Computed values

When Ni4Cu3 in I4/mmm (on the lattice of Zn4Cu3) is calculated with HSE12s (remark: doubtful: it relaxed to a cell whose proportions differ from the given one's by over 8%), the theoretical band gap is 0.0 eV.
We ran DD-PBE0 on CsNa2NbSe4 in I-42m, #121 and found that its theoretical band gap is 3.0 eV.
When Ti2CoNi in I4/mmm, #139 (lattice parameters set to Ti2CoAl values) is calculated with r²SCAN, the theoretical band gap is 0.0 eV.
We ran PBEsol on ordered Mg0.5Cd0.25Zn0.25O in P3m1, #156 ((0001) in-plane biaxial strain of -1.2%) and found that its theoretical band gap is 0.7 eV.
We ran HSE12 on Hf3TeS5 in P31m, #157 and found that its theoretical band gap is 1.7 eV.
We ran LDA on SrAuP in I-4m2, #119 and found that its theoretical band gap is 0.0 eV.
When CsLiLaRuO6 in F-43m, #216 is calculated with PBEsol+DMFT, the theoretical band gap is 0.0 eV.
We ran HSE06 on CmPt2 in Fd-3m, #227 (-1% strain applied along the [111] axis) and found that its theoretical band gap is 0.0 eV.
We ran TM on In2O3 in C2/m, #12 and found that its theoretical band gap is 0.7 eV. Experiment gives In2O3 (Ia-3) a band gap of 2.8 eV (indirect).
When Sc4InY2N7 in R-3m, #166 (under 4.5 GPa) is calculated with PBEsol, the theoretical band gap is 0.2 eV.
We ran PBEsol on Pd2Zn3 in P-3m1, #164 ((0001) in-plane biaxial strain of +3%) and found that its theoretical band gap is 0.0 eV.
We ran vdW-DF2 on SnZn2SeS2 in C2/m, #12 (lattice parameters set to SnNi2SeS2 values) and found that its theoretical band gap is 0.0 eV.
When NiCuAg in Imma (at 4.5 GPa) is calculated with r2SCAN+rVV10+SOC, the theoretical band gap is 0.0 eV.
When Ga4BPAs4 in Imm2 (+1% biaxial strain in the (100) plane) is calculated with HSE06, the theoretical band gap is 1.0 eV.
We ran HSE06 on B-Ta2O5 in C2/c (+2% biaxial strain in the (100) plane) and found that its theoretical band gap is 4.7 eV. Experimentally, unstrained Ta2O5 (phase not stated) has a band gap of 4.0 eV (approximate).
When Na2GeN2 in C2/m, #12 is calculated with sX-LDA, the theoretical band gap is 1.0 eV.